First-principles data

Formula & Space group & Theory & Remark & Mixing energy relative to Sr2AlTaO6 and Ca2AlTaO6 in the Fm-3m structure [meV per atom] \\
\hline
SrCaAlTaO6 & F-43m & BLYP & doubtful: it includes the strain energy of another functional's geometry & 3.184 \\